Calculated properties

* hexagonal Pt<sub>2</sub>Si<sub>3</sub>(10-10) deposited on cubic HfN(100): r2SCAN+rVV10 work of separation (WoS) 2.19 J/m^2, closest atomic contact across the interface 1.88 Å, contact potential difference 2.77 eV
* cubic MgAu(110) deposited on cubic TiRe(110): r2SCAN+rVV10 work of separation (WoS) 3.49 J/m^2, closest atomic contact across the interface 2.79 Å, contact potential difference -0.578 eV